Computed values

When PtNiMo2Ti8 [#139] is calculated with r2SCAN (remark: doubtful: the cell and its end members may not have kept one structure), the enthalpy of mixing ΔH_mix from the P4/mmm end members Ti4MoNi and Ti4MoPt is -5.004 meV/atom.